Li₃Ba₂TaN₄ (space group C2/c), mobile holes (h⁺) by HSE06 + SOC → Seebeck coefficient at 300 K (doping 1e+18 per cm³) 730 μV/K, Seebeck coefficient at 300 K (doping 1e+19 per cm³) 532 μV/K, Seebeck coefficient at 300 K (doping 1e+20 per cm³) 334 μV/K, Seebeck coefficient at 300 K (doping 1e+21 per cm³) 144 μV/K
ZnGa2GeN4 (space group I-42m), electrons by r2SCAN + SOC → Seebeck coefficient at 300 K (doping 1e+18 per cm³) -277 μV/K, Seebeck coefficient at 300 K (doping 1e+19 per cm³) -109 μV/K, Seebeck coefficient at 300 K (doping 1e+20 per cm³) -29 μV/K
PtSnTe (space group Pca21), electrons by r2SCAN + SOC (remark: The undoped crystal's own electrons and holes change the coefficient by 10 μV/K or more up to 10¹⁹ per cm³ at 300 K, up to 10²⁰ at 600 K and up to 10²⁰ at 900 K, and the second set's often at heavier doping and lower temperature too. Those values, of which some even have their sign reversed, hang on the gap, and on giving electrons and holes the same relaxation time. r2SCAN usually makes a gap too narrow. HSE06 gives these bands a gap of 0.17 eV) → Seebeck coefficient at 300 K (doping 1e+18 per cm³) 81 μV/K, Seebeck coefficient at 300 K (doping 1e+19 per cm³) -95 μV/K, Seebeck coefficient at 300 K (doping 1e+20 per cm³) -83 μV/K, Seebeck coefficient at 300 K (doping 1e+21 per cm³) -34 μV/K
ZnTe (space group Cmcm), mobile holes (h⁺) by r2SCAN + SOC (remark: The undoped crystal's own electrons and holes change the coefficient by 10 μV/K or more up to 10²¹ per cm³ at 300 K, up to 10²¹ at 600 K and up to 10²¹ at 900 K, and the second set's often at heavier doping and lower temperature too. Those values hang on the overlap, and on giving electrons and holes the same relaxation time. r2SCAN can close a real gap) → Seebeck coefficient at 300 K (doping 1e+18 per cm³) 9 μV/K, Seebeck coefficient at 300 K (doping 1e+19 per cm³) 9 μV/K, Seebeck coefficient at 300 K (doping 1e+20 per cm³) 8 μV/K, Seebeck coefficient at 300 K (doping 1e+21 per cm³) 7 μV/K